DFT (PBEsol) predicts that TaP (I41md, tetragonal) (ε_[110] = -0.8%, uniaxial) has an energy relative to the unstrained cell of 1.358 meV/atom and a uniaxial stress, positive in tension of -3.432 GPa. DFT (PBEsol) predicts that Al3PAs2 (P3m1, trigonal) (ε_[1-100] = +2%, uniaxial) has an energy relative to the unstrained cell of 2.994 meV/atom and a uniaxial stress, positive in tension of 2.205 GPa. PET-MAD-S 1.6 (machine-learned potential) gives B4N2PAs (P3m1, trigonal) (shear strain of +1.5% between the [11-20] and [0001] directions) an energy relative to the unstrained cell of 0.770 meV/atom and a shear stress of 1.976 GPa. DFT (LDA) gives 1T-PtS2 ((10-10) in-plane biaxial strain of -3%) an energy relative to the unstrained cell of 15.91 meV/atom and a mean in-plane stress, positive in tension of -5.186 GPa. PET-MAD-S 1.6 (machine-learned potential) predicts that CaMgS2 (P4/mmm, tetragonal) ((001)-plane biaxial strain: +3.6%, cell clamped out of plane) has an energy relative to the unstrained cell of 25.09 meV/atom and a mean in-plane stress, positive in tension of 4.914 GPa. DFT (r2SCAN) gives MgZnO2 (C2/m, monoclinic) (uniaxial [010] strain of -3%, laterally clamped) an energy relative to the unstrained cell of 9.620 meV/atom and a uniaxial stress, positive in tension of -10.94 GPa. GFN1-xTB (tight binding) predicts that Be3ZnSe4 (P-43m, cubic) ((110)-plane biaxial strain: +1.5%, cell clamped out of plane) has an energy relative to the unstrained cell of 4.802 meV/atom and a mean in-plane stress, positive in tension of 2.645 GPa. r²SCAN+D3(BJ) gives Sn3SSe5 (R3, rhombohedral) (shear strain of +3.6% between the [1-100] and [11-20] directions) an energy relative to the unstrained cell of 4.379 meV/atom and a shear stress of 1.512 GPa. DFT (r2SCAN) predicts that Sc3In2GaN6 (P3m1, trigonal) (shear strain of +1.12% between the [1-100] and [0001] directions) has an energy relative to the unstrained cell of 0.304 meV/atom and a shear stress of 0.608 GPa. DFT (r2SCAN) predicts that rock-salt ZnO (Fm-3m, cubic) (ε_[001] = +0.75%, uniaxial) has an energy relative to the unstrained cell of 0.235 meV/atom and a uniaxial stress, positive in tension of 0.983 GPa. CHGNet 0.3.0+D3(BJ) (machine-learned potential) gives MgBe2SeS2 (Cc) (-1.2% uniaxial strain along [001]) an energy relative to the unstrained cell of 0.487 meV/atom and a uniaxial stress, positive in tension of -0.799 GPa. DFT (PBEsol) gives Cd2Zn2S3Te (R3m, rhombohedral) ((0001) in-plane biaxial strain of -2%) an energy relative to the unstrained cell of 6.124 meV/atom and a mean in-plane stress, positive in tension of -2.116 GPa. rigid-ion Morse (force field) gives rutile GeO2 (P42/mnm, tetragonal) (shear strain of +3% between the [001] and [100] directions) an energy relative to the unstrained cell of 4.462 meV/atom and a shear stress of 5.065 GPa. DFT (LDA) gives CdZn2Te3 (Cc, monoclinic) ((001) in-plane biaxial strain of -1.5%) an energy relative to the unstrained cell of 4.011 meV/atom and a mean in-plane stress, positive in tension of -1.480 GPa. GFN1-xTB (tight binding) gives InAl3As4 (P-43m) (+1.6% uniaxial strain along [001], other dimensions held) an energy relative to the unstrained cell of 1.469 meV/atom and a uniaxial stress, positive in tension of 1.298 GPa. DFT (PBEsol) predicts that ZrSi2C3 (Imm2, orthorhombic) (uniaxial [010] strain of +3%, laterally clamped) has an energy relative to the unstrained cell of 11.00 meV/atom and a uniaxial stress, positive in tension of 9.523 GPa. rVV10 gives rhombohedral graphite (C) (R-3m, rhombohedral) (uniaxial [11-20] strain of +2%, laterally clamped) an energy relative to the unstrained cell of 11.15 meV/atom and a uniaxial stress, positive in tension of 19.65 GPa. PET-MAD-S 1.6 (machine-learned potential) gives Ca2RuIrGaSi (Pmm2, orthorhombic) (shear strain of +4.5% between the [010] and [100] directions) an energy relative to the unstrained cell of 9.556 meV/atom and a shear stress of 3.253 GPa. r²SCAN+rVV10 gives BeAg2TiS4 (I-42m, tetragonal) (ε_[100] = -2%, uniaxial) an energy relative to the unstrained cell of 0.875 meV/atom and a uniaxial stress, positive in tension of -0.681 GPa. PET-OMat-S (machine-learned potential) gives B4P3Sb (P3m1, trigonal) (ε_[1-100] = +0.5%, uniaxial) an energy relative to the unstrained cell of 0.269 meV/atom and a uniaxial stress, positive in tension of 1.342 GPa. MACE-MPA-0 (machine-learned potential) predicts that Ag3CuCl4 (I-42m, tetragonal) ((100)-plane biaxial strain: +3.6%, cell clamped out of plane) has an energy relative to the unstrained cell of 13.77 meV/atom and a mean in-plane stress, positive in tension of 2.199 GPa. r²SCAN+D3(BJ) gives SbS (P-3m1, trigonal) (shear strain of +1.5% between the [11-20] and [0001] directions) an energy relative to the unstrained cell of 0.294 meV/atom and a shear stress of 0.277 GPa. MACE-MPA-0 (machine-learned potential) predicts that CdMg3ZnS2Te3 (Cm, monoclinic) ((001) in-plane biaxial strain of -0.8%) has an energy relative to the unstrained cell of 0.684 meV/atom and a mean in-plane stress, positive in tension of -0.469 GPa. r²SCAN+D4 gives rock-salt BaO ((001) in-plane biaxial strain of -2.4%) an energy relative to the unstrained cell of 13.26 meV/atom and a mean in-plane stress, positive in tension of -4.239 GPa. PET-MAD-S 1.6 (machine-learned potential) gives scheelite LuNbO4 (I41/a, tetragonal) ((001) in-plane biaxial strain of -0.5%) an energy relative to the unstrained cell of 0.655 meV/atom and a mean in-plane stress, positive in tension of -1.794 GPa. DFT (PBEsol) gives CaAgRhH6 (F-43m, cubic) (ε_[001] = -0.75%, uniaxial) an energy relative to the unstrained cell of 0.119 meV/atom and a uniaxial stress, positive in tension of -0.556 GPa. DFT (PBEsol) predicts that MgZn2O3 (I4/mmm) (+1.6% biaxial strain in the (001) plane, other dimensions held) has an energy relative to the unstrained cell of 5.338 meV/atom and a mean in-plane stress, positive in tension of 5.673 GPa. PET-MAD-S 1.6 (machine-learned potential) predicts that antiferrodistortive SrTiO3 (uniaxial [100] strain of +2%, laterally clamped) has an energy relative to the unstrained cell of 4.530 meV/atom and a uniaxial stress, positive in tension of 6.001 GPa. DFT (PBEsol) predicts that InAsS (P21/m, monoclinic) (uniaxial [100] strain of +2.4%, laterally clamped) has an energy relative to the unstrained cell of 2.876 meV/atom and a uniaxial stress, positive in tension of 1.713 GPa. BEEF-vdW predicts that 4H-ZnS (uniaxial [0001] strain of +1%, laterally clamped) has an energy relative to the unstrained cell of 0.651 meV/atom and a uniaxial stress, positive in tension of 1.271 GPa. DFT (r2SCAN) gives α′-Ag3In (Pm-3m) (+5.4% shear strain between [110] and [001]) (remark: doubtful) an energy relative to the unstrained cell of 3.349 meV/atom. DFT (PBEsol) gives MgAg2GeSe4 (I-4) (+1.6% uniaxial strain along [100]) an energy relative to the unstrained cell of 0.517 meV/atom and a uniaxial stress, positive in tension of 0.416 GPa.